Compound, Space group, Case, Functional, Remark, Specific surface energy [J/m²]
tetragonal Pb2Sn2SSe3, P4mm, "(110) face, 14.9 Å thin film", PET-OMat-S (machine-learned potential), -, 0.1
orthorhombic Ca2CdSb2, Pnma, "(010) face, 6.9 Å thin film", HSE, doubtful: it includes the strain energy of another functional's geometry, 0.8
RhTaO4, P2/c, "(001) surface, 5.1 Å film", BEEF-vdW, doubtful: it includes the strain energy of another functional's geometry, 1.4
orthorhombic Hf6CoPd2, Amm2, "(010) face, 6.9 Å thin film", HSE, doubtful: it includes the strain energy of another functional's geometry, 1.6
orthorhombic Ti3B3N, Cmcm, "(001) face, 4.5 Å thin film", r2SCAN+D3(BJ)-ATM, -, 3.7
monoclinic ordered Si1.5Ge0.5C, Cm, "(010) face, 9.3 Å thin film", PET-MAD-S 1.6 (machine-learned potential), -, 1.4
HfPdAgIn, F-43m, "(110) surface, 11.6 Å film", GGA-PBEsol, -, 1.5
trigonal Al4P2AsSb, P3m1, "(11-20) face, 10.0 Å thin film", GGA-PBEsol, -, 0.6
hexagonal TaCrAlC, P63mc, "(10-10) face, 10.3 Å thin film", r²SCAN, doubtful: the reference from which the result counts may be unsound, 2.5
monoclinic AuCuSeS3, P21/m, "(001) face, 22.9 Å thin film", GGA-PBEsol, -, 0.3
cubic Sr2Ca6Ir, Fm-3m, "(111) face, 6.5 Å thin film", r²SCAN, -, 0.4
monoclinic SrSn5Te6, C2/m, "(010) face, 13.5 Å thin film", GGA-PBEsol, -, 0.4
monoclinic InGa4Al, C2/m, "(100) face, 6.8 Å thin film", PET-OMAD-S (machine-learned potential), -, 0.5
cubic ScZrRu2, Fm-3m, "(110) face, 6.8 Å thin film", SevenNet-0 (machine-learned potential), -, 1.8
MgAg3Zn3, P63/m, "(10-10) surface, 13.0 Å film", HSE12, doubtful: it includes the strain energy of another functional's geometry, 1.0
Ti4Rh5Al, P4/mmm, "(110) surface, 8.2 Å film", r2SCAN+SOC, doubtful: it includes the strain energy of another functional's geometry, 2.1
rhombohedral LaFeSi2, R-3m, "(11-20) face, 7.8 Å thin film", AM05, doubtful: it includes the strain energy of another functional's geometry, 1.6
MgZrPd2, Fm-3m, "(110) surface, 4.6 Å film", HSE, doubtful: it includes the strain energy of another functional's geometry, 1.3
tetragonal Sr2Ti2Bi2OF2, I4/mmm, "(100) face, 8.1 Å thin film", DFT-LDA, -, 1.1
tetragonal CaY2Au3, P4/mmm, "(101) face, 10.1 Å thin film", HSE, doubtful: it includes the strain energy of another functional's geometry, 1.1
monoclinic Pt4Ag, C2/m, "(110) face, 7.8 Å thin film", PET-OMat-S (machine-learned potential), -, 1.7
cubic NiAlGe, F-43m, "(110) face, 9.9 Å thin film", GGA-PBEsol, -, 1.5
monoclinic CdZn3S3Te, Cm, "(010) face, 9.9 Å thin film", Stillinger-Weber (force field), -, 0.8
orthorhombic CsC, Pnma, "(010) face, 9.8 Å thin film", DFT-LDA, doubtful: it includes the strain energy of another functional's geometry, 0.3